Relaxed structures from a DFT study of these cases:
- a C dangling bond (backed by three Si, a C adatom over a second-layer C) with added F near the interface of nitrided SiO2 on the polar faces of 4H-SiC
- a C dangling bond (backed by three Si, a C adatom over a second-layer C) near the interface of nitrided SiO2 on the polar faces of 4H-SiC

They can include metastable forms and reference structures, such as a clean host or a free molecule. Learned potentials proposed many of the starting structures, and made any amorphous part.

A periodic cell (C83FH2N13O62Si122), relaxed in r2SCAN:
283
Lattice="11.0972 0 0 -0.4268 11.089 0 -0.4669 -0.38 26.8402" pbc="T T T"
C 7.986 0.702 0.547
C 2.027 2.06 0.716
C 3.287 7.288 0.697
C 0.208 7.948 0.689
C 10.13 2.94 0.799
C 6.341 6.515 0.758
N 5.006 1.378 0.927
C 1.216 5.058 0.867
N 8.376 8.786 0.89
N 5.406 9.566 0.869
N 2.45 10.25 0.945
N 10.544 10.971 0.901
N 7.095 3.608 0.975
N 4.194 4.285 0.976
N 9.251 5.824 1.01
Si 9.729 1.135 1.311
Si 5.028 7.853 1.282
Si 1.995 8.551 1.335
Si 10.047 9.289 1.299
Si 7.104 10.008 1.257
Si 1.577 0.325 1.363
Si 6.682 1.902 1.354
Si 3.758 2.588 1.365
Si 0.764 3.332 1.428
Si 8.777 4.136 1.434
Si 5.843 4.777 1.439
Si 2.945 5.515 1.429
Si 8.05 7.076 1.406
Si 4.14 10.758 1.364
Si -0.157 6.25 1.469
C 9.685 1.134 3.216
C 6.711 1.856 3.246
C 4.995 7.772 3.2
C 1.993 8.497 3.232
C 10.127 9.239 3.213
C 7.13 10.029 3.188
C 1.579 0.378 3.253
C 3.714 2.591 3.262
C 0.747 3.334 3.295
C 8.833 4.088 3.302
C 5.857 4.828 3.305
C 2.883 5.563 3.297
C -0.118 6.287 3.32
C 7.981 7.057 3.281
C 4.143 10.733 3.252
Si 8.839 10.487 3.848
Si 6.278 0.14 3.88
Si 3.288 0.869 3.894
Si 0.301 1.605 3.888
Si 8.408 2.353 3.892
Si 5.427 3.089 3.902
Si 2.455 3.828 3.916
Si 10.549 4.561 3.925
Si 7.558 5.328 3.924
Si 4.584 6.062 3.907
Si 1.592 6.786 3.91
Si 9.692 7.538 3.908
Si 6.701 8.297 3.861
Si 3.712 9.006 3.865
Si 0.723 9.739 3.876
C 6.278 0.137 5.782
C 3.292 0.873 5.789
C 0.302 1.607 5.781
C 8.414 2.351 5.786
C 5.433 3.093 5.791
C 2.449 3.834 5.8
C 10.551 4.569 5.805
C 7.56 5.324 5.806
C 4.581 6.063 5.796
C 1.589 6.79 5.801
C 9.691 7.537 5.795
C 6.697 8.282 5.771
C 3.713 9.003 5.774
C 0.729 9.737 5.775
C 8.838 10.48 5.756
Si 1.583 0.371 6.401
Si 9.692 1.111 6.396
Si 6.709 1.859 6.416
Si 3.728 2.599 6.414
Si 0.738 3.335 6.411
Si 8.836 4.083 6.41
Si 5.854 4.823 6.422
Si 2.877 5.563 6.418
Si -0.125 6.303 6.413
Si 7.981 7.05 6.418
Si 4.997 7.784 6.417
Si 2.01 8.513 6.421
Si 10.12 9.258 6.411
Si 7.13 9.998 6.406
Si 4.143 10.729 6.412
C 1.587 0.368 8.284
C 9.693 1.107 8.278
C 6.709 1.863 8.307
C 3.733 2.603 8.295
C 0.738 3.337 8.294
C 8.831 4.088 8.284
C 5.851 4.822 8.311
C 2.878 5.562 8.299
C -0.129 6.308 8.292
C 7.984 7.046 8.312
C 4.995 7.778 8.31
C 2.008 8.513 8.321
C 10.122 9.261 8.306
C 7.13 9.995 8.302
C 4.142 10.727 8.31
Si -0.114 -0.104 8.936
Si 7.989 0.63 8.935
Si 5 1.366 8.939
Si 2.034 2.083 8.897
Si 10.099 2.84 8.877
Si 7.134 3.593 8.937
Si 4.147 4.328 8.948
Si 1.165 5.092 8.899
Si 9.27 5.806 8.935
Si 6.275 6.548 8.944
Si 8.415 8.774 8.941
Si 5.423 9.496 8.947
Si 3.291 7.281 8.956
Si 0.295 8.023 8.952
Si 2.433 10.236 8.955
C 10.093 2.839 10.731
C -0.106 -0.095 10.843
C 7.991 0.635 10.834
C 4.997 1.366 10.835
C 2.043 2.074 10.763
C 7.141 3.599 10.833
C 1.166 5.102 10.766
C 9.274 5.804 10.838
C 6.278 6.547 10.841
C 8.418 8.782 10.836
C 5.417 9.486 10.848
C 4.15 4.33 10.857
C 3.283 7.274 10.863
C 0.283 8.021 10.861
C 2.428 10.23 10.868
Si 0.734 3.336 11.196
Si 9.711 1.144 11.441
Si 6.703 1.874 11.446
Si 8.866 4.068 11.444
Si 7.992 7.051 11.441
Si 1.593 0.394 11.506
Si 3.711 2.601 11.463
Si 5.868 4.824 11.481
Si 2.85 5.545 11.49
Si -0.119 6.281 11.492
Si 4.989 7.754 11.496
Si 1.988 8.497 11.491
Si 10.121 9.283 11.48
Si 7.123 10.001 11.459
Si 4.144 10.727 11.467
C 0.734 3.33 12.929
C 9.725 1.169 13.341
C 6.69 1.886 13.316
C 7.999 7.062 13.306
C 7.113 10.011 13.348
C 3.701 2.61 13.37
C 8.898 4.056 13.366
C 5.906 4.835 13.396
C 2.834 5.512 13.425
C -0.127 6.263 13.445
C 4.972 7.726 13.419
C 1.972 8.484 13.377
C 10.116 9.316 13.391
C 4.141 10.713 13.36
C 1.598 0.411 13.498
Si 0.356 1.813 13.909
Si 8.409 2.362 13.936
Si 2.249 3.748 13.885
Si -0.389 4.409 13.915
Si 7.658 5.338 13.931
Si 3.687 8.983 13.938
Si 6.259 0.162 13.955
Si 3.339 0.889 14.014
Si 5.431 3.13 13.996
Si 9.676 7.591 13.964
Si 6.701 8.267 13.978
Si 8.805 10.553 13.955
Si 4.558 5.969 14.06
Si 1.57 6.732 14.089
Si 0.723 9.739 14.079
C 0.768 3.307 15.204
O 7.937 5.467 15.547
H 6.71 8.261 15.459
O 3.641 0.974 15.639
O 8.394 2.195 15.576
O 3.49 8.933 15.562
O 8.557 10.742 15.591
N 6.304 0.414 15.7
O 4.553 5.684 15.701
N 9.498 7.789 15.675
N 5.379 3.108 15.758
N 0.744 9.421 15.827
N 1.635 6.783 15.868
Si 7.927 0.758 16.206
Si 5.06 1.47 16.303
Si 2.138 8.425 16.305
Si 8.976 6.335 16.437
F 0.831 3.297 16.559
Si 5.012 4.501 16.74
O 10.343 5.452 16.689
Si -0.616 8.774 16.709
Si 0.607 6.235 17.183
O 6.125 5.178 17.719
O 0.032 7.673 17.724
O 7.918 0.869 17.785
O 3.919 3.936 17.839
O 8.219 6.786 17.763
O 2.6 8.408 17.831
O 9.774 9.691 17.838
O 4.907 1.522 17.919
Si 6.872 6.355 18.533
O 1.153 5.65 18.616
O 5.947 7.678 18.7
Si 3.995 2.595 18.761
O 0.268 0.66 18.852
O 2.519 1.988 18.985
Si 10.008 10.469 19.232
Si 7.618 0.38 19.287
O 6.016 10.345 19.33
Si 2.462 8.852 19.364
O 2.059 10.418 19.361
Si 1.717 0.741 19.577
O 8.992 -0.266 19.797
Si 5.527 8.841 19.75
O 7.432 5.813 19.942
Si 0.678 6.374 20.028
O 3.938 8.783 20.009
O 7.415 1.729 20.15
O 10.136 6.219 20.12
O 1.425 7.836 20.098
O 4.633 2.816 20.222
O -0.382 9.803 20.571
Si 8.802 5.52 20.756
O 8.925 3.892 20.869
O 6.225 8.45 21.149
O 1.426 0.853 21.183
Si 7.92 2.708 21.35
O 1.188 5.652 21.393
Si 5.128 2.617 21.744
Si 0.21 10.666 21.837
O 6.549 3.381 21.915
O 5.433 1.071 22.154
O 8.571 6.136 22.223
O 7.591 10.427 22.168
O 8.656 1.836 22.506
Si 6.602 9.206 22.51
O 10.526 0.04 22.782
O 3.983 3.12 22.754
O 1.259 9.894 22.805
Si 8.971 0.327 23.008
Si 1.291 5.782 22.996
O 5.306 9.808 23.257
O 2.346 6.921 23.444
Si 5.276 0.238 23.534
Si 7.727 6.608 23.495
O 7.334 8.162 23.457
O 1.829 4.373 23.551
O 6.394 5.702 23.667
O -0.1 6.128 23.733
O 3.715 0.225 23.87
Si 3.183 3.661 24.039
Si 2.034 10.354 24.16
O 8.622 0.01 24.576
O 4.589 7.316 24.698
O 6.137 0.869 24.776
O 4.197 4.678 24.784
Si 5.295 5.859 24.831
O 8.633 6.532 24.812
Si 2.991 7.522 24.791
O 2.574 9.057 24.936
O 1.503 0.128 25.127
O 2.647 2.532 25.068
Si 10.125 6.05 25.095
O -0.056 2.156 25.209
O 8.267 2.368 25.35
Si 7.598 0.866 25.513
O 9.983 4.467 25.462
Si 1.422 1.651 25.68
Si 9.733 2.91 25.821
O 2.526 6.699 26.121
O -0.289 7.145 26.119
O 6.131 5.86 26.209
H 0.794 4.685 26.617

A periodic cell (C83FH2N13O62Si122, charge +1, net moment 1 μB), relaxed in r2SCAN:
283
Lattice="11.0972 0 0 -0.4268 11.089 0 -0.4669 -0.38 26.8402" pbc="T T T"
C 7.984 0.704 0.551
C 2.022 2.061 0.724
C 3.28 7.287 0.698
C 0.203 7.95 0.69
C 10.126 2.942 0.805
C 6.336 6.515 0.758
N 5 1.381 0.934
C 1.21 5.059 0.875
N 8.371 8.79 0.894
N 5.4 9.57 0.874
N 10.54 10.975 0.909
N 7.09 3.611 0.982
N 4.187 4.285 0.984
N 9.245 5.826 1.013
N 2.444 10.254 0.953
Si 9.726 1.139 1.313
Si 5.021 7.854 1.276
Si 1.987 8.554 1.333
Si 10.043 9.292 1.298
Si 7.1 10.012 1.254
Si 1.572 0.329 1.368
Si 6.677 1.906 1.354
Si 3.751 2.591 1.369
Si 0.759 3.333 1.433
Si 8.773 4.138 1.434
Si 5.836 4.778 1.441
Si 2.938 5.515 1.433
Si 8.044 7.079 1.403
Si 4.133 10.762 1.365
Si -0.164 6.251 1.469
C 9.681 1.139 3.224
C 4.987 7.775 3.199
C 1.985 8.502 3.237
C 10.122 9.245 3.219
C 7.125 10.033 3.189
C 1.573 0.384 3.264
C 6.703 1.861 3.252
C 3.705 2.594 3.272
C 0.741 3.336 3.307
C 8.827 4.092 3.307
C 5.848 4.829 3.312
C 2.875 5.564 3.305
C -0.125 6.29 3.325
C 7.975 7.06 3.281
C 4.136 10.738 3.257
Si 8.833 10.493 3.846
Si 6.271 0.143 3.876
Si 3.281 0.873 3.902
Si 0.297 1.609 3.897
Si 8.402 2.357 3.891
Si 5.415 3.09 3.908
Si 2.447 3.829 3.925
Si 10.543 4.563 3.929
Si 7.55 5.332 3.92
Si 4.575 6.066 3.905
Si 1.585 6.79 3.909
Si 9.684 7.544 3.903
Si 6.693 8.302 3.853
Si 3.705 9.009 3.86
Si 0.718 9.748 3.882
C 6.271 0.141 5.781
C 3.286 0.877 5.806
C 0.299 1.615 5.802
C 8.407 2.357 5.79
C 5.414 3.093 5.809
C 2.439 3.834 5.821
C 10.545 4.572 5.819
C 7.548 5.33 5.804
C 4.569 6.067 5.798
C 1.581 6.796 5.803
C 9.682 7.547 5.794
C 6.689 8.288 5.765
C 3.707 9.007 5.771
C 0.726 9.754 5.793
C 8.832 10.491 5.76
Si 1.585 0.39 6.431
Si 9.686 1.12 6.399
Si 6.7 1.861 6.408
Si 3.708 2.595 6.444
Si 0.732 3.338 6.431
Si 8.823 4.092 6.4
Si 5.84 4.828 6.414
Si 2.865 5.567 6.418
Si -0.136 6.314 6.404
Si 7.97 7.058 6.405
Si 4.99 7.788 6.406
Si 2.005 8.52 6.413
Si 10.113 9.27 6.405
Si 7.124 10.003 6.395
Si 4.141 10.729 6.407
C 1.596 0.399 8.346
C 9.692 1.122 8.293
C 6.702 1.863 8.298
C 0.721 3.353 8.343
C 8.81 4.103 8.278
C 5.831 4.825 8.305
C 2.862 5.562 8.311
C -0.146 6.327 8.286
C 7.97 7.058 8.303
C 4.99 7.78 8.301
C 2.006 8.518 8.312
C 10.117 9.279 8.302
C 7.128 9.999 8.294
C 4.146 10.722 8.309
C 3.702 2.592 8.356
Si -0.109 -0.095 8.943
Si 7.985 0.631 8.92
Si 5.006 1.353 8.937
Si 10.075 2.866 8.871
Si 7.108 3.595 8.913
Si 1.138 5.114 8.893
Si 9.25 5.824 8.912
Si 6.264 6.549 8.931
Si 3.289 7.285 8.94
Si 0.291 8.046 8.93
Si 8.413 8.783 8.928
Si 5.428 9.491 8.938
Si 1.993 2.12 9.025
Si 4.135 4.322 8.953
Si 2.445 10.23 8.954
C 9.978 2.882 10.73
C -0.076 -0.075 10.849
C 8.013 0.624 10.814
C 5.062 1.313 10.826
C 7.078 3.594 10.809
C 1.121 5.218 10.764
C 9.25 5.825 10.824
C 6.272 6.535 10.831
C 3.295 7.253 10.841
C 0.284 8.08 10.838
C 8.428 8.787 10.828
C 5.443 9.461 10.844
C 4.129 4.3 10.859
C 2.482 10.165 10.86
C 2.124 1.995 11.021
Si 9.714 1.143 11.409
Si 6.74 1.853 11.44
Si 0.314 3.741 11.403
Si 8.749 4.104 11.409
Si 7.974 7.067 11.43
Si 1.663 0.265 11.536
Si 3.844 2.538 11.488
Si 5.839 4.821 11.473
Si 2.852 5.544 11.457
Si -0.16 6.393 11.461
Si 4.995 7.738 11.487
Si 2.01 8.461 11.484
Si 10.123 9.308 11.475
Si 7.139 9.995 11.452
Si 4.184 10.688 11.472
C 1.393 2.685 12.256
C 9.777 1.171 13.282
C 6.76 1.86 13.31
C 8.84 4.064 13.325
C 7.995 7.064 13.295
C 7.151 10 13.341
C 3.853 2.536 13.386
C 5.908 4.812 13.384
C 2.834 5.46 13.357
C -0.139 6.327 13.406
C 4.983 7.689 13.41
C 1.999 8.421 13.369
C 10.139 9.315 13.387
C 4.196 10.664 13.366
C 1.682 0.277 13.52
Si 0.471 1.696 13.612
Si 2.372 3.642 13.589
Si 10.593 4.533 13.721
Si 8.464 2.346 13.921
Si 7.626 5.355 13.925
Si 3.71 8.938 13.939
Si 8.847 10.555 13.94
Si 6.31 0.141 13.96
Si 3.414 0.825 14.032
Si 5.521 3.099 14.024
Si 4.556 5.926 14.044
Si 9.653 7.618 13.966
Si 6.704 8.262 13.977
Si 1.587 6.682 14.071
Si 0.758 9.658 14.102
C 0.767 3.316 14.623
O 7.92 5.456 15.531
H 6.708 8.259 15.457
O 8.469 2.193 15.556
O 3.503 8.883 15.559
O 8.618 10.755 15.57
N 6.366 0.407 15.697
O 3.7 0.943 15.652
O 4.531 5.631 15.675
N 9.488 7.771 15.671
N 5.453 3.087 15.775
N 1.65 6.709 15.841
N 0.766 9.344 15.835
F 0.794 3.335 16.003
Si 7.987 0.762 16.204
Si 5.118 1.45 16.319
Si 2.16 8.347 16.303
Si 8.982 6.3 16.422
O 10.356 5.396 16.591
Si 5.024 4.476 16.741
Si -0.603 8.725 16.719
Si 0.613 6.162 17.157
O 6.117 5.187 17.709
O 0.027 7.59 17.701
O 7.97 0.872 17.78
O 3.926 3.892 17.819
O 8.254 6.724 17.766
O 2.621 8.296 17.823
O 9.802 9.643 17.847
O 4.958 1.501 17.929
Si 6.884 6.344 18.535
O 1.132 5.574 18.596
O 5.984 7.684 18.676
Si 4.007 2.556 18.757
O 0.264 0.629 18.853
O 2.537 1.922 18.931
Si 10.016 10.433 19.242
Si 7.632 0.366 19.277
Si 2.473 8.793 19.343
O 2.042 10.349 19.286
O 6.017 10.343 19.292
Si 1.733 0.685 19.546
Si 5.542 8.839 19.73
O 8.562 10.774 19.785
O 7.426 5.801 19.946
Si 0.675 6.321 20.017
O 3.951 8.761 19.984
O 7.426 1.707 20.145
O 10.134 6.185 20.107
O 1.431 7.778 20.07
O 4.611 2.792 20.224
O -0.372 9.774 20.58
Si 8.799 5.498 20.757
O 8.92 3.872 20.858
O 6.242 8.461 21.128
O 1.482 0.798 21.156
Si 7.915 2.692 21.348
O 1.183 5.617 21.391
Si 5.118 2.601 21.747
Si 0.227 10.649 21.837
O 6.54 3.368 21.897
O 5.427 1.058 22.155
O 8.575 6.113 22.224
O 7.611 10.419 22.173
O 8.646 1.833 22.514
Si 6.614 9.2 22.5
O 10.542 0.067 22.759
O 3.979 3.109 22.758
O 1.256 9.876 22.823
Si 8.985 0.327 23.01
Si 1.29 5.765 22.996
O 5.314 9.795 23.246
O 2.347 6.905 23.441
O 7.336 8.146 23.442
Si 5.278 0.221 23.534
Si 7.727 6.594 23.493
O 1.826 4.359 23.56
O 6.394 5.69 23.67
O -0.099 6.122 23.733
O 3.719 0.203 23.883
Si 3.182 3.65 24.045
Si 2.034 10.339 24.176
O 8.642 0.012 24.58
O 4.584 7.304 24.705
O 6.145 0.852 24.773
O 4.198 4.667 24.789
Si 5.294 5.849 24.832
O 8.632 6.526 24.812
Si 2.986 7.505 24.792
O 2.565 9.039 24.952
O 1.504 0.12 25.14
O 2.649 2.521 25.077
Si 10.125 6.048 25.094
O -0.057 2.151 25.215
O 8.265 2.368 25.356
Si 7.605 0.862 25.509
O 9.985 4.467 25.469
Si 1.421 1.645 25.684
Si 9.732 2.909 25.822
O 2.519 6.683 26.125
O -0.293 7.144 26.123
O 6.13 5.851 26.212
H 0.788 4.682 26.625

A periodic cell (C83FH2N13O62Si122, charge +1, net moment 1 μB), relaxed in r2SCAN:
283
Lattice="11.0972 0 0 -0.4268 11.089 0 -0.4669 -0.38 26.8402" pbc="T T T"
C 7.987 0.697 0.538
C 2.028 2.054 0.707
C 6.342 6.508 0.747
C 3.286 7.28 0.683
C 0.212 7.94 0.676
C 10.131 2.934 0.789
N 5.008 1.372 0.92
C 1.217 5.051 0.858
N 8.378 8.781 0.883
N 5.408 9.562 0.862
N 2.453 10.245 0.938
N 10.546 10.966 0.893
N 7.097 3.602 0.968
N 4.195 4.278 0.969
N 9.252 5.818 1.004
Si 7.107 10.005 1.242
Si 1.579 0.321 1.348
Si 9.73 1.131 1.296
Si 6.684 1.896 1.34
Si 5.03 7.85 1.268
Si 1.997 8.55 1.322
Si 10.049 9.285 1.284
Si 3.758 2.581 1.351
Si 0.766 3.324 1.414
Si 8.779 4.128 1.42
Si 5.844 4.769 1.427
Si 2.946 5.506 1.417
Si 8.052 7.071 1.394
Si 4.142 10.754 1.351
Si -0.156 6.242 1.456
C 1.581 0.372 3.244
C 9.687 1.127 3.206
C 6.713 1.85 3.237
C 4.996 7.766 3.189
C 1.996 8.49 3.222
C 10.13 9.232 3.204
C 7.132 10.022 3.179
C 4.145 10.727 3.243
C 3.716 2.585 3.253
C 0.748 3.327 3.286
C 8.834 4.081 3.293
C 5.858 4.821 3.297
C 2.885 5.557 3.289
C -0.117 6.281 3.311
C 7.982 7.05 3.273
Si 8.839 10.483 3.836
Si 6.279 0.135 3.869
Si 3.289 0.864 3.883
Si 0.302 1.6 3.876
Si 8.409 2.347 3.881
Si 5.428 3.083 3.891
Si 2.455 3.822 3.905
Si 10.549 4.554 3.913
Si 7.559 5.322 3.913
Si 4.585 6.057 3.896
Si 1.593 6.78 3.899
Si 9.693 7.532 3.897
Si 6.702 8.293 3.851
Si 3.713 9.002 3.855
Si 0.723 9.736 3.865
C 8.84 10.473 5.747
C 6.28 0.131 5.774
C 3.294 0.866 5.781
C 0.304 1.6 5.772
C 8.416 2.344 5.777
C 5.436 3.086 5.783
C 2.451 3.827 5.792
C 10.553 4.561 5.796
C 7.562 5.317 5.797
C 4.584 6.056 5.787
C 1.591 6.784 5.793
C 9.693 7.529 5.787
C 6.699 8.275 5.763
C 3.715 8.997 5.765
C 0.731 9.729 5.767
Si 1.587 0.364 6.393
Si 9.695 1.102 6.388
Si 6.712 1.851 6.408
Si 3.732 2.592 6.406
Si 0.742 3.327 6.402
Si 8.84 4.075 6.401
Si 5.857 4.815 6.413
Si 2.881 5.554 6.409
Si -0.122 6.294 6.405
Si 7.984 7.041 6.41
Si 5 7.775 6.409
Si 2.013 8.505 6.414
Si 10.123 9.25 6.404
Si 7.134 9.99 6.397
Si 4.147 10.721 6.404
C 1.588 0.362 8.277
C 9.693 1.101 8.27
C 6.709 1.858 8.3
C 3.735 2.598 8.288
C 0.739 3.332 8.286
C 8.832 4.083 8.277
C 5.851 4.817 8.303
C 2.88 5.557 8.291
C -0.129 6.303 8.285
C 7.984 7.041 8.305
C 4.996 7.773 8.303
C 2.009 8.507 8.314
C 10.122 9.256 8.299
C 7.13 9.99 8.294
C 4.143 10.722 8.303
Si -0.111 -0.112 8.933
Si 7.991 0.622 8.931
Si 5.003 1.359 8.936
Si 2.037 2.075 8.893
Si 10.102 2.832 8.871
Si 7.137 3.586 8.933
Si 4.151 4.321 8.945
Si 1.169 5.085 8.895
Si 9.273 5.799 8.932
Si 6.277 6.54 8.941
Si 0.297 8.016 8.949
Si 8.418 8.766 8.937
Si 5.426 9.488 8.943
Si 3.293 7.273 8.953
Si 2.436 10.229 8.952
C 10.092 2.835 10.724
C -0.106 -0.1 10.837
C 7.99 0.63 10.827
C 4.996 1.362 10.829
C 2.044 2.069 10.758
C 7.141 3.595 10.827
C 1.166 5.099 10.76
C 9.274 5.799 10.832
C 6.277 6.543 10.835
C 8.418 8.778 10.829
C 5.417 9.481 10.843
C 4.15 4.326 10.851
C 3.283 7.269 10.857
C 0.282 8.016 10.855
C 2.427 10.226 10.862
Si 0.73 3.335 11.194
Si 9.709 1.142 11.441
Si 6.701 1.873 11.446
Si 8.865 4.066 11.445
Si 7.99 7.048 11.441
Si 1.591 0.391 11.509
Si 3.709 2.599 11.465
Si 5.866 4.822 11.482
Si 2.848 5.542 11.491
Si -0.121 6.278 11.495
Si 4.987 7.751 11.497
Si 1.985 8.494 11.491
Si 10.119 9.28 11.481
Si 7.12 9.999 11.46
Si 4.142 10.725 11.468
C 0.736 3.324 12.925
C 9.725 1.164 13.336
C 6.69 1.882 13.312
C 8 7.058 13.301
C 7.112 10.007 13.344
C 3.702 2.606 13.366
C 8.9 4.051 13.361
C 5.907 4.83 13.391
C 2.835 5.507 13.421
C -0.126 6.258 13.441
C 4.973 7.722 13.415
C 1.972 8.48 13.371
C 10.116 9.312 13.386
C 4.141 10.709 13.355
C 1.599 0.406 13.492
Si 0.355 1.809 13.909
Si 8.409 2.358 13.937
Si 2.248 3.744 13.886
Si -0.388 4.405 13.919
Si 7.659 5.334 13.932
Si 3.685 8.98 13.938
Si 6.258 0.16 13.958
Si 3.338 0.886 14.016
Si 5.431 3.127 14
Si 9.675 7.588 13.967
Si 6.7 8.263 13.98
Si 8.804 10.549 13.956
Si 4.557 5.965 14.063
Si 1.57 6.73 14.093
Si 0.722 9.734 14.082
C 0.768 3.299 15.204
O 7.942 5.461 15.543
H 6.708 8.258 15.46
O 3.642 0.972 15.635
O 8.395 2.19 15.573
O 3.487 8.934 15.558
O 8.555 10.739 15.587
N 6.304 0.412 15.697
O 4.553 5.678 15.697
N 9.494 7.786 15.672
N 5.38 3.106 15.755
N 0.74 9.417 15.822
N 1.64 6.783 15.865
Si 7.927 0.754 16.211
Si 5.059 1.467 16.307
Si 2.137 8.426 16.309
Si 8.983 6.326 16.437
F 0.832 3.286 16.554
Si 5.015 4.498 16.745
O 10.355 5.447 16.669
Si -0.62 8.771 16.71
Si 0.612 6.231 17.183
O 6.13 5.178 17.713
O 0.033 7.668 17.717
O 7.916 0.865 17.786
O 3.92 3.931 17.835
O 8.233 6.769 17.765
O 2.597 8.418 17.831
O 9.768 9.687 17.835
O 4.908 1.521 17.919
Si 6.88 6.349 18.536
O 1.157 5.645 18.611
O 5.966 7.679 18.692
O 0.288 0.643 18.838
Si 3.999 2.594 18.768
O 2.526 1.986 18.996
Si 10.016 10.465 19.23
Si 7.624 0.38 19.295
O 6.026 10.341 19.337
Si 2.473 8.85 19.372
O 2.081 10.416 19.383
Si 1.727 0.736 19.584
O 9.006 -0.254 19.798
Si 5.54 8.833 19.75
O 7.438 5.803 19.942
Si 0.684 6.368 20.028
O 3.951 8.764 20.004
O 10.143 6.214 20.118
O 1.432 7.829 20.095
O 7.42 1.732 20.151
O 4.648 2.824 20.22
O -0.375 9.792 20.564
Si 8.81 5.518 20.758
O 8.934 3.892 20.878
O 6.235 8.437 21.148
O 1.417 0.849 21.186
Si 7.93 2.706 21.354
O 1.197 5.641 21.389
Si 5.137 2.616 21.744
Si 0.211 10.653 21.834
O 6.559 3.375 21.926
O 5.431 1.067 22.147
O 8.578 6.145 22.221
O 7.586 10.426 22.163
O 8.67 1.83 22.505
Si 6.603 9.201 22.507
O 10.527 0.015 22.783
O 3.99 3.119 22.752
O 1.266 9.883 22.799
Si 8.975 0.317 23.001
Si 1.3 5.774 22.99
O 5.3 9.8 23.248
O 2.358 6.913 23.438
Si 5.274 0.231 23.524
Si 7.731 6.613 23.491
O 7.334 8.165 23.465
O 1.833 4.368 23.554
O 6.4 5.704 23.662
O -0.091 6.127 23.727
O 3.715 0.22 23.869
Si 3.189 3.656 24.035
Si 2.036 10.346 24.154
O 8.625 0.004 24.572
O 4.593 7.312 24.713
O 6.136 0.862 24.769
O 4.202 4.674 24.785
Si 5.301 5.854 24.824
O 8.638 6.531 24.811
Si 2.995 7.519 24.783
O 2.573 9.051 24.938
O 1.504 0.12 25.124
O 2.653 2.527 25.067
Si 10.129 6.046 25.081
O -0.053 2.152 25.2
O 8.266 2.366 25.345
Si 7.598 0.862 25.497
O 9.986 4.466 25.458
Si 1.425 1.645 25.665
Si 9.734 2.906 25.805
O 2.522 6.692 26.115
O -0.282 7.141 26.113
O 6.14 5.85 26.204
H 0.795 4.677 26.608
